A (100)-oriented surface of Ag$_3$AsS$_4$ (silver thioarsenate) in Pmn2$_1$, No. 31 (7.7 Å thick film) was studied in HISS, where its calculated smallest direct gap equals 3.208 eV.

Within r2SCAN+SOC, the CuCsS (100) surface in Cmcm, No. 63 (5.3 Å thick film) is found to have a calculated smallest direct gap of 1.710 eV.

Within GGA-PBEsol, the ZnHg$_2$Se$_3$ (11$\bar{2}$0) surface in P3m1, No. 156 (4.2 Å thick film) is found to have a calculated smallest direct gap of 1.449 eV.

The (11-20) surface of MgHg2ZnS4 in R3m (4.0 Å film) was studied in HISS, where its calculated smallest direct gap equals 3.722 eV.

the YGe$_2$NbO$_6$ (010) surface in Amm2, No. 38 (6.2 Å thick film) was studied in HSE, where its calculated smallest direct gap equals 3.994 eV.

Within HSE, the Zn$_2$HgSSe$_2$ (010) surface in Imm2, No. 44 (6.1 Å thick film) is found to have a calculated smallest direct gap of 2.055 eV.

the Pb$_2$MgS$_3$ (100) surface in Immm, No. 71 (7.9 Å thick film) was studied in GGA-PBEsol, where its calculated smallest direct gap equals 1.536 eV.

the TlLaSeTe (11$\bar{2}$0) surface in R3m, No. 160 (6.7 Å thick film) was studied in r²SCAN, where its calculated smallest direct gap equals 1.570 eV.

Ag$_2$SiSe$_3$ in P2$_1$/c, No. 14 was studied in HISS+SOC, where its calculated smallest direct gap equals 2.235 eV.

Within r²SCAN, a sheet of AlScCl$_6$ in R3, No. 146 (2 ML) is found to have a calculated smallest direct gap of 4.342 eV.

Within HISS, the MoSc$_2$O$_6$ (001) surface in P4$_2$/mnm, No. 136 (18.5 Å thick film) is found to have a calculated smallest direct gap of 3.696 eV.

Within GGA-PBEsol, YLuO$_4$ in Cm, No. 8 is found to have a calculated smallest direct gap of 3.744 eV.